DFT results

minium (Pb3O4), Br_O (site 1 of 2), on 1 of 16 sublattice sites
functional: mBEEF
calculated widest gap in the density of states around EF: 1.016 eV
calculated occupied-unoccupied gap: 0.000 eV
experiment: undoped Pb3O4 (red lead, P42/mbc): band gap 2.14 eV

InGeO3 in P-31m, Sb substituting for Ge, 1 in 6
functional: PBEsol
calculated widest gap in the density of states around EF: 0.799 eV
calculated occupied-unoccupied gap: 0.000 eV

Zn8S5Se3 in Pmm2, As_Se (site 2 of 2), on 1 of 6 sublattice sites
functional: HSE06
calculated widest gap in the density of states around EF: 1.913 eV
calculated occupied-unoccupied gap: 0.000 eV

In3Ga3PAs5 in Pm
functional: HSE06
calculated widest gap in the density of states around EF: 0.897 eV
calculated occupied-unoccupied gap: 0.897 eV

Ba3ZrTi2O9 in P-3m1, neutral Zr_Ba (site 2 of 2), 30-atom supercell
functional: r2SCAN
remark: doubtful: the moment doesn't fit the electron count, so bands are partly filled on this k-mesh
calculated widest gap in the density of states around EF: 2.117 eV
calculated occupied-unoccupied gap: 0.000 eV

Ba2CrO3F in P4/nmm
functional: DD-r²SCANH
calculated widest gap in the density of states around EF: 3.795 eV
calculated occupied-unoccupied gap: 3.795 eV
largest atomic spin magnetic moment: 2.831 Bohr magnetons

LiScTi2O6 in Pmc2_1, neutral Ti_Sc, 40-atom supercell
functional: HSE06
calculated widest gap in the density of states around EF: 2.711 eV
calculated occupied-unoccupied gap: 2.155 eV
total magnetic moment per cell: 1 Bohr magnetons
largest atomic spin magnetic moment: 0.788 Bohr magnetons

hexagonal Cs2NaGaF6
functional: CAM-B3LYP
calculated widest gap in the density of states around EF: 12.13 eV
calculated occupied-unoccupied gap: 12.13 eV

TiGeTe4 in Cmc2_1, Se_Te (site 4 of 4), on 1 of 24 sublattice sites
functional: r²SCAN0
calculated widest gap in the density of states around EF: 1.647 eV
calculated occupied-unoccupied gap: 1.647 eV

Te4O9 in R-3, Fe substituting for Te (6-fold site), 1 in 8
functional: DD-PBE0
remark: doubtful: the moment doesn't fit the electron count, so bands are partly filled on this k-mesh
calculated widest gap in the density of states around EF: 1.415 eV
calculated occupied-unoccupied gap: 0.000 eV
total magnetic moment per cell: 3 Bohr magnetons
largest atomic spin magnetic moment: 2.843 Bohr magnetons

AlN in Fm-3m, As substituting for Al, 1 in 27
functional: r2SCAN
calculated widest gap in the density of states around EF: 3.852 eV
calculated occupied-unoccupied gap: 3.852 eV
experiment: undoped AlN (wurtzite, P63mc): band gap 6.0 eV (300 K)

RbAgZnSe2 in C2/m
functional: HSE06
calculated widest gap in the density of states around EF: 2.492 eV
calculated occupied-unoccupied gap: 2.492 eV

MgCd3Te4 in Pmm2, Ga substituting for Cd (site 1 of 2), 1 in 12
functional: HSE06
calculated widest gap in the density of states around EF: 1.267 eV
largest atomic spin magnetic moment: 0.154 Bohr magnetons

Cs2Al2P2O9 in P-1
functional: MN15-L
calculated widest gap in the density of states around EF: 5.146 eV
calculated occupied-unoccupied gap: 5.146 eV

Ba3Ti2MnO9 in P-3m1
functional: PBEsol
calculated widest gap in the density of states around EF: 1.090 eV
calculated occupied-unoccupied gap: 1.090 eV

CaRuO4 in I4_1/amd, neutral Ca_i, 48-atom supercell
functional: RS-DDH
calculated widest gap in the density of states around EF: 1.598 eV
calculated occupied-unoccupied gap: 1.598 eV
total magnetic moment per cell: 0.000 Bohr magnetons
largest atomic spin magnetic moment: 0.904 Bohr magnetons